| Compound | Symmetry | System | Functional | Result |
|---|---|---|---|---|
| BaSrPt (11-20) | P3m1 | 11.0 Å thick layer | DFT (PBEsol) | electronic density of states near the Fermi level (within about 0.2 eV) 0.459 states/eV per atom |
| CdSe | - | (10-10) slab, around 11 angstroms thick, outermost selenium swapped out for sulfur | DFT (PBEsol) | conduction band minimum below the vacuum level 4.63 eV |
| RbKC2 | Pnma | (010) surface, 5.7 Å film | HISS | ionization energy 4.48 eV |
| Ca3Ir2Zn3 (001) | Cmcm | 14.8 Å thick layer | DFT (PBEsol) | specific surface energy 0.96 J/m^2 |